First-principles data

- Mg3Y4Sn in R-3m, uniaxial strain ∥ [11-20]: -1.6%: PBEsol density of electronic states g(E) within roughly 0.2 eV on either side of the Fermi level 0.779 states/eV per atom, strain energy per atom 1.341 meV atom⁻¹, uniaxial stress (tension positive) -1.067 GPa
- Pt3Cu4 in R3m, (0001)-plane biaxial strain: -2%: r2SCAN density of electronic states g(E) within roughly 0.2 eV on either side of the Fermi level 0.409 states/eV per atom, strain energy per atom 13.97 meV atom⁻¹, average in-plane stress (σ_xx + σ_yy)/2 (tensile > 0) -8.758 GPa
- La4GeAsTe2 in P2/m, (010)-plane biaxial strain: -0.5%: r2SCAN density of electronic states g(E) within roughly 0.2 eV on either side of the Fermi level 0.324 states/eV per atom, strain energy per atom 0.577 meV atom⁻¹, average in-plane stress (σ_xx + σ_yy)/2 (tensile > 0) -0.587 GPa
- Pd6NiBi in P4/mmm, uniaxial strain ∥ [001]: +1%: HSE06 density of electronic states g(E) within roughly 0.2 eV on either side of the Fermi level 0.409 states/eV per atom, electron spin polarization in an energy window around E_F -32.13 %, highest spin moment of any atom 1.541 Bohr magnetons
- PbO2 in C2/m: SCAN density of electronic states g(E) within roughly 0.2 eV on either side of the Fermi level 0.119 states/eV per atom
- Ir2Pt7 in P-31m: BLYP density of electronic states g(E) within roughly 0.2 eV on either side of the Fermi level 1.643 states/eV per atom
- CaAg2PbSSe3 in P1: PBEsol density of electronic states g(E) within roughly 0.2 eV on either side of the Fermi level 0.480 states/eV per atom
- Sc3Se2S2 in C2/m: N12 density of electronic states g(E) within roughly 0.2 eV on either side of the Fermi level 0.473 states/eV per atom